- Sc4MgIr2Cu [R-3m]: r2SCAN quadrupole coupling size (Cu) 3.03 MHz, highest NQR line (Cu) 1.51 MHz
- Na3Sn4Cl12 [Im-3]: r2SCAN+rVV10 mean interband ε2 from 800 to 2500 nm 0.11
- Na<sub>2</sub>AgSnCl<sub>8</sub> [P-1, No. 2]: r2SCAN+rVV10 mean electron effective mass 19.00 m_e
- Y<sub>10</sub>Sn<sub>3</sub>As<sub>3</sub> [P-62m, No. 189]: r2SCAN states at the Fermi level 0.57 per eV per atom